First-principles data

D019 NbCo3 was studied in DFT (r2SCAN), where its mean density of states in a window of roughly ±0.2 eV centred on EF equals 0.867 states/eV per atom. A thin film exposing the (001) face of VNi2 (about 8 Å thick, with Pt for the outermost Ni) was studied in DFT (r2SCAN), where its mean density of states in a window of roughly ±0.2 eV centred on EF equals 1.020 states/eV per atom. TiHfCN [R3m, no. 160] was studied in DFT (PBEsol), where its mean density of states in a window of roughly ±0.2 eV centred on EF equals 0.303 states/eV per atom and its mean Fermi velocity ⟨vF⟩ equals 6.509 10⁵ m/s. The (110) face of SrPd2BiP [I4mm, no. 107] (6.6 Å film) was studied in DFT (r2SCAN), where its mean density of states in a window of roughly ±0.2 eV centred on EF equals 0.372 states/eV per atom. Within DFT-LDA, the (11-20) face of WC-type niobium(III) nitride (4.4 Å film) is found to have a mean density of states in a window of roughly ±0.2 eV centred on EF of 0.867 states/eV per atom. The (110) surface of NbFeZn2 [P4/mmm] (7.7 Å film) was studied in DFT (PBE), where its mean density of states in a window of roughly ±0.2 eV centred on EF equals 0.643 states/eV per atom, its spin polarization P close to the Fermi level equals -19.03 % and its maximum site-projected spin moment equals 2.456 μ_B. Mg4Ni3 [C2/m, no. 12] was studied in DFT (r2SCAN), where its mean density of states in a window of roughly ±0.2 eV centred on EF equals 0.601 states/eV per atom. orthorhombic TaNi3 was studied in DFT (r2SCAN), where its mean density of states in a window of roughly ±0.2 eV centred on EF equals 0.590 states/eV per atom. YMnAl [P4/nmm] was studied in DFT (r2SCAN), where its mean density of states in a window of roughly ±0.2 eV centred on EF equals 0.521 states/eV per atom, its spin polarization P close to the Fermi level equals 12.02 % and its maximum site-projected spin moment equals 3.240 μ_B. The (001) face of Zr2N [P4_2/mnm, no. 136] (8.2 Å film) was studied in DFT (PBEsol), where its mean density of states in a window of roughly ±0.2 eV centred on EF equals 0.903 states/eV per atom. Within DFT (r2SCAN), GeCSi6 [Cm] is found to have a mean density of states in a window of roughly ±0.2 eV centred on EF of 0.028 states/eV per atom. Within DFT (r2SCAN), the (110) face of BaSrCa8 [P4/m, no. 83] (18.6 Å film) is found to have a mean density of states in a window of roughly ±0.2 eV centred on EF of 1.257 states/eV per atom. Within DFT (r2SCAN), the (111) face of gold (18.8 Å film) is found to have a mean density of states in a window of roughly ±0.2 eV centred on EF of 0.270 states/eV per atom. Within DFT (PBEsol), TiTaRu4Al2 [R-3m] is found to have a mean density of states in a window of roughly ±0.2 eV centred on EF of 0.555 states/eV per atom, a G_Hill of 112.8 GPa, a Hill-averaged Young's modulus of 293.0 GPa, an elastic constant C11 of 393.4 GPa, an elastic constant C12 of 167.5 GPa and an elastic constant C13 of 166.4 GPa. The (110) face of TiCo [Pm-3m, no. 221] (4.1 Å film) was studied in DFT (r2SCAN) (remark: doubtful), where its mean density of states in a window of roughly ±0.2 eV centred on EF equals 0.721 states/eV per atom, its spin polarization P close to the Fermi level equals 17.33 % and its maximum site-projected spin moment equals 0.877 μ_B. The (110) face of B2 TiRu (10.9 Å film) was studied in DFT (PBE), where its mean density of states in a window of roughly ±0.2 eV centred on EF equals 0.694 states/eV per atom. Within DFT (PBE), the (11-20) face of AlCu [R-3m, no. 166] (9.6 Å film) is found to have a mean density of states in a window of roughly ±0.2 eV centred on EF of 0.388 states/eV per atom. Within DFT (PBE), the (001) face of CrB-type calcium monosilicide (11.7 Å film) (remark: doubtful) is found to have a mean density of states in a window of roughly ±0.2 eV centred on EF of 0.228 states/eV per atom. Within DFT (PBEsol), LiLu2Pt [Fm-3m, no. 225] is found to have a mean density of states in a window of roughly ±0.2 eV centred on EF of 0.702 states/eV per atom and a mean Fermi velocity ⟨vF⟩ of 3.177 10⁵ m/s. Within DFT (PBE), gamma′-Cu3Al is found to have a mean density of states in a window of roughly ±0.2 eV centred on EF of 0.326 states/eV per atom. Within DFT (r2SCAN), the (11-20) face of AuCoAs2 [P-3m1, no. 164] (7.7 Å film) is found to have a mean density of states in a window of roughly ±0.2 eV centred on EF of 0.584 states/eV per atom. Within DFT (PBEsol), RbZrFeAs2 [I-4m2] is found to have a mean density of states in a window of roughly ±0.2 eV centred on EF of 0.524 states/eV per atom, a spin polarization P close to the Fermi level of -94.27 %, a G_Hill of 19.31 GPa, a Hill-averaged Young's modulus of 48.53 GPa, an elastic constant C11 of 72.20 GPa and an elastic constant C12 of 37.32 GPa. The (001) surface of TiAl2 [I41/amd] (18.1 Å film) was studied in DFT (PBE), where its mean density of states in a window of roughly ±0.2 eV centred on EF equals 0.436 states/eV per atom. The (10-10) surface of TiCrP [P-62m] (16.5 Å film) was studied in DFT-LDA (remark: doubtful), where its mean density of states in a window of roughly ±0.2 eV centred on EF equals 0.683 states/eV per atom. Within DFT (PBE), a thin film exposing the (001) face of titanium disilicide (about 8 Å thick, with Hf for the outermost Ti) is found to have a mean density of states in a window of roughly ±0.2 eV centred on EF of 0.542 states/eV per atom. The (001) face of pyrite palladium diselenide (9.3 Å film) was studied in WC (remark: doubtful), where its mean density of states in a window of roughly ±0.2 eV centred on EF equals 0.471 states/eV per atom. B19′ NiTi was studied in r²SCAN+rVV10, where its mean density of states in a window of roughly ±0.2 eV centred on EF equals 0.567 states/eV per atom and its mean Fermi velocity ⟨vF⟩ equals 2.602 10⁵ m/s. A thin film exposing the (111) face of elemental potassium (about 12 Å thick) was studied in DFT (PBE) (remark: doubtful), where its mean density of states in a window of roughly ±0.2 eV centred on EF equals 0.878 states/eV per atom. Within DFT (PBEsol), a thin film exposing the (0001) face of elemental ruthenium (about 9 Å thick, with Pd for the outermost Ru) is found to have a mean density of states in a window of roughly ±0.2 eV centred on EF of 1.073 states/eV per atom. Within optB88-vdW, a sheet of 4H-NbSe2 [P-6m2] (3 layers) is found to have a mean density of states in a window of roughly ±0.2 eV centred on EF of 0.881 states/eV per atom. A (001) film of Rh2Al9 (about 9 Å thick, with Pt for the outermost Al) was studied in DFT-LDA, where its mean density of states in a window of roughly ±0.2 eV centred on EF equals 0.450 states/eV per atom. Within DFT (PBEsol), a thin film exposing the (110) face of LiRuGa2 (about 11 Å thick) is found to have a mean density of states in a window of roughly ±0.2 eV centred on EF of 0.462 states/eV per atom.